C2H6Cd (No. 14), 0.5 GPa / vdW-DF / average electron effective mass 0.90 mₑ
V2Ta4C3N3 (P3m1) / PBEsol / bulk modulus 325 GPa